Compound & System & Method & Remark & Local s spin magnetization inside the PAW sphere [electrons] & Atomic p spin population (PAW sphere) [electrons] & d-orbital spin population in the atom's PAW sphere [electrons] \\
\hline
InGaZnO4 (amorphous, quench rate = 3 K/ps) & Zn atom (neighbours O at 1.87, 1.87 and 2.08 Å; nearest metal Zn at 2.92 Å; 2.12 Å from the defect) at an O vacancy (charge +1; the missing O was bonded to 1 Ga and 2 Zn; nearest metals Ga at 1.8 Å, Zn at 2.1 Å, Zn at 2.1 Å, Zn at 3.2 Å and Zn at 3.5 Å) & LAK on r2SCAN geometries & a learned potential made the glass; this form is never the stable one in HSE06 & -0.003 & 0.007 & 0.021 \\